First-principles data

r2SCAN meta-GGA run on PdF3 (P321), (10-10) surface plane, slab thickness = 6.3 Å finished: average nearest-neighbor distance = 1.920 Å, extent of the slab's atomic coordinates along the surface normal = 4.220 Å, minimum nearest-neighbour distance = 1.851 Å
r2SCAN meta-GGA run on Pb4Cd2S3Se3 (C2/m), (010) surface, 6.2 Å film finished: average nearest-neighbor distance = 2.793 Å, extent of the slab's atomic coordinates along the surface normal = 3.978 Å, minimum nearest-neighbour distance = 2.728 Å
r2SCAN meta-GGA run on LaIr2Al2 (P4/nmm), (100) surface plane, slab thickness = 10.7 Å finished: average nearest-neighbor distance = 2.589 Å, extent of the slab's atomic coordinates along the surface normal = 9.014 Å, minimum nearest-neighbour distance = 2.412 Å
HSE06 hybrid DFT run on Cs2SnCl3Br (I4mm), (100) surface plane, slab thickness = 8.2 Å finished: average nearest-neighbor distance = 3.012 Å, extent of the slab's atomic coordinates along the surface normal = 5.657 Å, minimum nearest-neighbour distance = 2.697 Å
HSE06+D3 run on ordered Hf0.8Zr0.2S1.6Te0.4 (C2/m), nanosheet, 2 layers thick finished: average nearest-neighbor distance = 2.566 Å, thickness d from the bottommost to the topmost atom = 10.47 Å, mean spacing of neighbouring layers = 6.562 Å
r2SCAN meta-GGA run on AgCu (R-3m), (11-20) surface plane, slab thickness = 6.9 Å finished: average nearest-neighbor distance = 2.590 Å, extent of the slab's atomic coordinates along the surface normal = 5.636 Å, minimum nearest-neighbour distance = 2.461 Å
r2SCAN meta-GGA run on Mg2RuIn (P63/mmc), (0001) surface plane, slab thickness = 16.7 Å finished: average nearest-neighbor distance = 2.708 Å, extent of the slab's atomic coordinates along the surface normal = 15.26 Å, minimum nearest-neighbour distance = 2.668 Å
r2SCAN meta-GGA run on MgCuAs (P63mc), (10-10) surface, 10.6 Å film finished: average nearest-neighbor distance = 2.484 Å, extent of the slab's atomic coordinates along the surface normal = 9.577 Å, minimum nearest-neighbour distance = 2.317 Å
DFT (PBEsol) run on Co5Pd (P4/mmm), (110) surface, 7.2 Å film finished: average nearest-neighbor distance = 2.376 Å, extent of the slab's atomic coordinates along the surface normal = 5.815 Å, minimum nearest-neighbour distance = 2.324 Å
r2SCAN meta-GGA run on Au5Ag6Sn (Immm), (001) surface plane, slab thickness = 6.1 Å finished: average nearest-neighbor distance = 2.856 Å, extent of the slab's atomic coordinates along the surface normal = 4.200 Å, minimum nearest-neighbour distance = 2.818 Å
r2SCAN meta-GGA run on Cu3In (P63/mmc), (0001) surface, 10.7 Å film finished: average nearest-neighbor distance = 2.603 Å, extent of the slab's atomic coordinates along the surface normal = 9.183 Å, minimum nearest-neighbour distance = 2.528 Å
r2SCAN meta-GGA run on L12 NbRh3, (311) surface plane, slab thickness = 4.6 Å finished: average nearest-neighbor distance = 2.512 Å, extent of the slab's atomic coordinates along the surface normal = 3.237 Å, minimum nearest-neighbour distance = 2.475 Å
r2SCAN meta-GGA run on PdCu2Sn4 (R-3m), (10-11) surface plane, slab thickness = 11.0 Å finished: average nearest-neighbor distance = 2.656 Å, extent of the slab's atomic coordinates along the surface normal = 9.547 Å, minimum nearest-neighbour distance = 2.588 Å
r2SCAN meta-GGA run on Sc5PdGa4 (P4/mmm), (101) surface, 13.0 Å film finished: average nearest-neighbor distance = 2.798 Å, extent of the slab's atomic coordinates along the surface normal = 12.30 Å, minimum nearest-neighbour distance = 2.617 Å
HSE06 hybrid DFT run on K3Cl2I (P-3m1), (11-20) surface plane, slab thickness = 4.6 Å finished: average nearest-neighbor distance = 3.055 Å, extent of the slab's atomic coordinates along the surface normal = 3.080 Å, minimum nearest-neighbour distance = 2.985 Å
rev-vdW-DF2 run on ordered As2S1.5Te1.5 (Cm), nanosheet, 2 layers thick finished: average nearest-neighbor distance = 2.557 Å, thickness d from the bottommost to the topmost atom = 16.52 Å, mean spacing of neighbouring layers = 9.578 Å